Within r²SCAN, BaPd$_2$Si$_2$ (Cmcm, No. 63) is found to have a phonon energy below which half of the resistivity at 77 K lies of 11 meV. Sc$_2$AsTe (R$\bar{3}$m, No. 166) was studied in PBEsol+SOC, where its phonon energy below which half of the resistivity at 77 K lies equals 15 meV. Within r²SCAN, Zr$_5$CN$_4$ (R$\bar{3}$m, No. 166) is found to have a phonon energy below which half of the resistivity at 77 K lies of 20 meV. Within r²SCAN, CaZn$_2$AlSi (Imm2, No. 44) is found to have a phonon energy below which half of the resistivity at 77 K lies of 14 meV. Within r²SCAN, γ-Rh$_2$Zn$_{11}$ is found to have a phonon energy below which half of the resistivity at 77 K lies of 11 meV. LaMgAg (P$\bar{6}$2m, No. 189) was studied in r²SCAN, where its phonon energy below which half of the resistivity at 77 K lies equals 7.6 meV. Sr$_5$Rh$_{14}$B$_{10}$ (Fmmm, No. 69) was studied in PBEsol, where its phonon energy below which half of the resistivity at 77 K lies equals 17 meV. Within r²SCAN, LaCoGe$_3$ (I4mm, No. 107) is found to have a phonon energy below which half of the resistivity at 77 K lies of 15 meV. Within PBEsol+SOC, Ni$_2$SbTe$_2$ (P6$_3$/mmc, No. 194) is found to have a phonon energy below which half of the resistivity at 77 K lies of 11 meV. Within r²SCAN, ScNi$_4$As$_2$ (P4$_2$/mnm, No. 136) is found to have a phonon energy below which half of the resistivity at 77 K lies of 15 meV. Within r²SCAN, ScNiGa2 (Cmcm) is found to have a phonon energy below which half of the resistivity at 77 K lies of 16 meV. Within r²SCAN, ZrTi3N4 (Pm-3m) is found to have a phonon energy below which half of the resistivity at 77 K lies of 19 meV.